First-principles data

Formula & System & Functional & Remark & Result \\
\hline
solid Ta(acac)(OMe)4 & orthorhombic molecular crystal in Pbca with 8 formula units in the unit cell & PBE0-D4//rev-vdW-DF2 & the same calculation in rev-vdW-DF2 missed its lab check on differences between like compounds & energy of sublimation in the static-lattice approximation 108.8 kJ mol⁻¹; molar enthalpy of sublimation at T = 298 K, taken as the electronic sublimation energy minus 2RT 103.9 kJ mol⁻¹; D4 dispersion contribution to the static sublimation energy 104.4 kJ mol⁻¹ \\
solid Hf(hmds)2Cl2 & molecular crystal, space group P212121, 4 formula units per primitive cell, hypothetical packing copied from the Ti analogue & r2SCAN+rVV10//rev-vdW-DF2 & the same calculation in rev-vdW-DF2 missed its lab check on differences between like compounds; the real compound may be bridged, and far less volatile & energy of sublimation in the static-lattice approximation 116.1 kJ mol⁻¹; molar enthalpy of sublimation at T = 298 K, taken as the electronic sublimation energy minus 2RT 111.2 kJ mol⁻¹ \\
solid Al(C17H30N3)(Me)2 (C17H30N3 has SMILES C1CCC(N=C([N-]C2CCCCC2)N2CCCC2)CC1) & molecular crystal, space group Pbcn, 4 formula units per primitive cell & rev-vdW-DF2 & this method missed its lab check on differences between like compounds; this functional's sublimation energies depend on the pseudopotentials & energy of sublimation in the static-lattice approximation 147.4 kJ mol⁻¹; molar enthalpy of sublimation at T = 298 K, taken as the electronic sublimation energy minus 2RT 142.4 kJ mol⁻¹; negative of the intermolecular contribution to the lattice energy (−U_inter) 154.9 kJ mol⁻¹; molecular relaxation energy (gas-phase minimum minus isolated molecule at its crystal geometry) -7.6 kJ mol⁻¹ \\
sublimation 1/2 Zn2(C5H15N2Si)2(Et)2(s) → ZnC7H20N2Si(g) (C5H15N2Si has SMILES CN(C)[N-][Si](C)(C)C) & molecular crystal, space group P-1, 1 formula unit per primitive cell, an ordered model of a disordered crystal & r2SCAN+rVV10//rev-vdW-DF2 & the same calculation in rev-vdW-DF2 missed its lab check on differences between like compounds & energy of sublimation in the static-lattice approximation 119.0 kJ mol⁻¹; molar enthalpy of sublimation at T = 298 K, taken as the electronic sublimation energy minus 2RT 114.0 kJ mol⁻¹ \\
the sublimation Al2(C2H7N2)2(Me)4(s) → Al2(C2H7N2)2(Me)4(g) (C2H7N2 has SMILES CN(C)[NH-]) & molecular crystal, space group P-1, 1 formula unit per primitive cell, hypothetical packing copied from the Ga analogue & PBE0-D4//rev-vdW-DF2 & the same calculation in rev-vdW-DF2 missed its lab check on differences between like compounds & energy of sublimation in the static-lattice approximation 90.9 kJ mol⁻¹; enthalpy of sublimation at 298 K 85.2 kJ mol⁻¹; D4 dispersion contribution to the static sublimation energy 91.7 kJ mol⁻¹ \\
solid Sc(C8H16B)(C5HMe4)2 (C8H16B has SMILES [BH2-]1C2CCCC1CCC2, C5HMe4 has SMILES Cc1c(C)c(C)[cH-]c1C) & molecular crystal, space group P-1, 4 formula units per primitive cell, an ordered model of a disordered crystal & rev-vdW-DF2 & this method missed its lab check on differences between like compounds; this functional's sublimation energies depend on the pseudopotentials & energy of sublimation in the static-lattice approximation 147.6 kJ mol⁻¹; molar enthalpy of sublimation at T = 298 K, taken as the electronic sublimation energy minus 2RT 142.6 kJ mol⁻¹; negative of the intermolecular contribution to the lattice energy (−U_inter) 153.9 kJ mol⁻¹; molecular relaxation energy (gas-phase minimum minus isolated molecule at its crystal geometry) -6.4 kJ mol⁻¹ \\
solid Hf(C5H5)(NMe2)2Cl & molecular crystal, SG P21/c, 4 f.u./primitive cell, hypothetical packing modeled on the Ti analog & r2SCAN+rVV10//rev-vdW-DF2 & the same calculation in rev-vdW-DF2 missed its lab check on differences between like compounds & energy of sublimation in the static-lattice approximation 98.6 kJ mol⁻¹; molar enthalpy of sublimation at T = 298 K, taken as the electronic sublimation energy minus 2RT 93.6 kJ mol⁻¹ \\
sublimation Ga2(NHtBu)2H4(s) → Ga2(NHtBu)2H4(g) & molecular crystal, space group Pccn, 4 formula units per primitive cell & r2SCAN-D4//rev-vdW-DF2 & the same calculation in rev-vdW-DF2 missed its lab check on differences between like compounds & energy of sublimation in the static-lattice approximation 88.5 kJ mol⁻¹; molar enthalpy of sublimation at T = 298 K, taken as the electronic sublimation energy minus 2RT 83.5 kJ mol⁻¹; D4 dispersion contribution to the static sublimation energy 55.0 kJ mol⁻¹ \\
solid Si2H6S (SMILES [SiH3]S[SiH3]) & molecular crystal, space group Pbcn, 8 formula units per primitive cell & rev-vdW-DF2 & this method missed its lab check on differences between like compounds; this functional's sublimation energies depend on the pseudopotentials & energy of sublimation in the static-lattice approximation 57.7 kJ mol⁻¹; enthalpy of sublimation at 298 K 52.1 kJ mol⁻¹; negative of the intermolecular contribution to the lattice energy (−U_inter) 59.5 kJ mol⁻¹; molecular relaxation energy (gas-phase minimum minus isolated molecule at its crystal geometry) -1.8 kJ mol⁻¹ \\
sublimation 1/2 Ga2(C7H17N2)2Cl2H2(s) → GaC7ClH18N2(g) (C7H17N2 has SMILES CN(C)CC(C)(C)C[NH-]) & molecular crystal, space group P21/c, Z = 2 in the primitive cell & r2SCAN+rVV10//rev-vdW-DF2 & the same calculation in rev-vdW-DF2 missed its lab check on differences between like compounds & energy of sublimation in the static-lattice approximation 135.0 kJ mol⁻¹; molar enthalpy of sublimation at T = 298 K, taken as the electronic sublimation energy minus 2RT 130.1 kJ mol⁻¹ \\
solid Co3(CO)9Se & molecular crystal, space group P-1, 2 formula units per primitive cell & rev-vdW-DF2 & this method missed its lab check on differences between like compounds; this functional's sublimation energies depend on the pseudopotentials & energy of sublimation in the static-lattice approximation 99.3 kJ mol⁻¹; molar enthalpy of sublimation at T = 298 K, taken as the electronic sublimation energy minus 2RT 94.3 kJ mol⁻¹; negative of the intermolecular contribution to the lattice energy (−U_inter) 102.0 kJ mol⁻¹; molecular relaxation energy (gas-phase minimum minus isolated molecule at its crystal geometry) -2.7 kJ mol⁻¹ \\
solid W(C10H16Si)(CO)3 (C10H16Si has SMILES Cc1ccc([Si](C)(C)C)cc1) & molecular crystal, space group P21/c, 4 formula units per primitive cell, hypothetical packing copied from the Cr analogue & r2SCAN-D4//rev-vdW-DF2 & the same calculation in rev-vdW-DF2 missed its lab check on differences between like compounds & energy of sublimation in the static-lattice approximation 118.1 kJ mol⁻¹; molar enthalpy of sublimation at T = 298 K, taken as the electronic sublimation energy minus 2RT 113.2 kJ mol⁻¹; D4 dispersion contribution to the static sublimation energy 65.2 kJ mol⁻¹ \\
solid Hf(C5H4Me)2Cl2 & molecular crystal, space group Pnma, 4 formula units per primitive cell & r2SCAN-D4//rev-vdW-DF2 & the same calculation in rev-vdW-DF2 missed its lab check on differences between like compounds & energy of sublimation in the static-lattice approximation 106.1 kJ mol⁻¹; enthalpy of sublimation at 298 K 100.9 kJ mol⁻¹; D4 dispersion contribution to the static sublimation energy 58.3 kJ mol⁻¹ \\
solid Ti(C14H18)(Me)2 (C14H18 has SMILES CC1=C(C)C2=C(C)C(C)=C(C)C2=C1C) & molecular crystal, space group P21/c, Z = 4 in the primitive cell & PBE0-D4//rev-vdW-DF2 & the same calculation in rev-vdW-DF2 missed its lab check on differences between like compounds & energy of sublimation in the static-lattice approximation 88.3 kJ mol⁻¹; molar enthalpy of sublimation at T = 298 K, taken as the electronic sublimation energy minus 2RT 83.4 kJ mol⁻¹; D4 dispersion contribution to the static sublimation energy 97.1 kJ mol⁻¹ \\
sublimation Zr2(C8H14NO2)2(OiPr)6(s) → Zr2(C8H14NO2)2(OiPr)6(g) (C8H14NO2 has SMILES COCCN=C(C)C=C(C)[O-]) & molecular solid, P-1, 1 f.u. per primitive cell & rev-vdW-DF2 & this method missed its lab check on differences between like compounds; this functional's sublimation energies depend on the pseudopotentials & energy of sublimation in the static-lattice approximation 197.5 kJ mol⁻¹; molar enthalpy of sublimation at T = 298 K, taken as the electronic sublimation energy minus 2RT 192.5 kJ mol⁻¹; negative of the intermolecular contribution to the lattice energy (−U_inter) 221.4 kJ mol⁻¹; molecular relaxation energy (gas-phase minimum minus isolated molecule at its crystal geometry) -23.9 kJ mol⁻¹ \\
solid La(C11H17)3 (C11H17 has SMILES CCc1c(C)c(C)[c-](C)c1C) & molecular crystal, space group P-1, Z = 2 in the primitive cell & r2SCAN-D4//rev-vdW-DF2 & the same calculation in rev-vdW-DF2 missed its lab check on differences between like compounds & energy of sublimation in the static-lattice approximation 151.5 kJ mol⁻¹; molar enthalpy of sublimation at T = 298 K, taken as the electronic sublimation energy minus 2RT 146.5 kJ mol⁻¹; D4 dispersion contribution to the static sublimation energy 106.2 kJ mol⁻¹ \\